## CrSe [P63/mmc]
GGA-PBEsol results
remark: not the ground state; without LO-TO splitting
highest optical phonon frequency at Γ: 228 cm⁻¹

## Mg2GeSiAs4 [I-4], fixed Mg2SnSiAs4 cell
HSE06 hybrid DFT results
remark: without LO-TO splitting
highest optical phonon frequency at Γ: 365 cm⁻¹

## KRb3Ag4Se4 [I4mm], +3.6% shear strain between [001] and [110]
MACE-MPA-0 (machine-learned potential) results
remark: without LO-TO splitting
highest optical phonon frequency at Γ: 128 cm⁻¹

## KAlO2 [P63/mmc]
r²SCAN+D3(BJ)-ATM results
remark: without LO-TO splitting
highest optical phonon frequency at Γ: 798 cm⁻¹

## Ge4S2SeTe [R3m]
MACE-MPA-0 (machine-learned potential) results
remark: without LO-TO splitting
highest optical phonon frequency at Γ: 218 cm⁻¹

## Ti6AuPd [Pm-3]
EAM (force field) results
remark: without LO-TO splitting
highest optical phonon frequency at Γ: 385 cm⁻¹

## Au2HgGeS2Te2 [C2], fixed Ag2HgGeS2Te2 cell
MACE-MPA-0 (machine-learned potential) results
remark: without LO-TO splitting
highest optical phonon frequency at Γ: 282 cm⁻¹

## Pb4Cd2S3Se3 [C2/m]
PET-OMat-S (machine-learned potential) results
remark: without LO-TO splitting
highest optical phonon frequency at Γ: 199 cm⁻¹

## Zn2GeSiSb4 [I-4]
PET-OMAD-S+D3(BJ) (machine-learned potential) results
remark: without LO-TO splitting
highest optical phonon frequency at Γ: 343 cm⁻¹

## Mg5S3SeTe [Imm2], [100]–[010] shear strain: +2.25%
GGA-PBEsol results
remark: without LO-TO splitting
highest optical phonon frequency at Γ: 371 cm⁻¹

## Mg2SnO4 [Pbam]
GGA-PBEsol results
remark: without LO-TO splitting
highest optical phonon frequency at Γ: 675 cm⁻¹

## Ge4Si3C [Pm], -3.6% isotropic strain within the (100) plane
GFN1-xTB (tight binding) results
remark: doubtful: it relaxed to a cell whose proportions differ from the given one's by over 8%; without LO-TO splitting
highest optical phonon frequency at Γ: 666 cm⁻¹

## Sr4SbBiO [I4mm], on the lattice of Ba4SbBiO
SevenNet-0 (machine-learned potential) results
remark: without LO-TO splitting
highest optical phonon frequency at Γ: 293 cm⁻¹

## LaMn2Sb2 [P-3m1]
r2SCAN meta-GGA results
remark: without LO-TO splitting
highest optical phonon frequency at Γ: 191 cm⁻¹

## SrZrP2O8 [P-3m1]
DFT-LDA results
remark: without LO-TO splitting
highest optical phonon frequency at Γ: 1210 cm⁻¹

## ZnZrNi2 [P4/mmm]
r2SCAN meta-GGA results
remark: without LO-TO splitting
highest optical phonon frequency at Γ: 224 cm⁻¹

## Rh2PdAl [I4/mmm]
GGA-PBEsol results
remark: without LO-TO splitting
highest optical phonon frequency at Γ: 268 cm⁻¹

## BeCdSe2 [Pmn21]
r2SCAN meta-GGA results
remark: without LO-TO splitting
highest optical phonon frequency at Γ: 512 cm⁻¹

## FeGe2 [I4/mcm]
SevenNet-0 (machine-learned potential) results
remark: without LO-TO splitting
highest optical phonon frequency at Γ: 174 cm⁻¹

## NiAs-type IrSn [P63/mmc]
optB88-vdW results
remark: without LO-TO splitting
highest optical phonon frequency at Γ: 165 cm⁻¹

## SbNS2Cl6 [Immm], at a pressure of 0.5 GPa
PBEsol+D3 results
remark: without LO-TO splitting
highest optical phonon frequency at Γ: 1517 cm⁻¹

## RhCo7 [Fm-3m]
GGA-PBEsol results
remark: without LO-TO splitting
highest optical phonon frequency at Γ: 265 cm⁻¹

## Ca2IrPt3 [R-3m]
PET-OMat-S (machine-learned potential) results
remark: without LO-TO splitting
highest optical phonon frequency at Γ: 216 cm⁻¹

## GdIrSi3 [I4mm]
GGA-PBEsol results
remark: without LO-TO splitting
highest optical phonon frequency at Γ: 419 cm⁻¹